Simulation summary

crystal  symmetry  system  method  remark  defect formation energy [eV]
TaNbO5  Pm  neutral Ta vacancy, 28-atom cell, from the pure elements  DFT (PBE)  -  16.78
HfSnS4  Imma, no. 74  neutral v_S (next to 1 Hf and 2 Sn), 24 atoms per supercell, pure elements as reference  PET-OMat-S+D3(BJ) (machine-learned potential)  -  1.66
Ga4AlSb5  Cm, no. 8  neutral Sb_Ga (site 3 of 4), 30 atoms per supercell, pure elements as reference  PBEsol+D3  doubtful: it includes the strain energy of another functional's geometry  1.48
Mo4SSe7  P3m1, no. 156  neutral H_i, 36 atoms per supercell, pure elements as reference  PET-OMat-S (machine-learned potential)  doubtful: it includes the strain energy of another functional's geometry  0.56
SiGe  Ama2  neutral Ge vacancy (next to 3 Ge and 1 Si), 32-atom cell, Ge-rich  DFT-LDA  doubtful  2.67
SnSi4C5  R3m, no. 160  neutral C_i, 30 atoms per supercell, pure elements as reference  PW91  doubtful: it includes the strain energy of another functional's geometry  5.17
Ti3Nb2CN4  Cm  neutral N vacancy (site 4 of 4), 30-atom cell, from the pure elements  r2SCAN meta-GGA  -  2.64
CdZn3S3Se  P3m1  neutral Se-on-S antisite (next to 3 Cd and 1 Zn), under +3% of biaxial strain in the (0001) plane (on the ordered crystal's own axes), 32-atom cell, from the pure elements  PBE+D4  doubtful: it includes the strain energy of another functional's geometry  0.58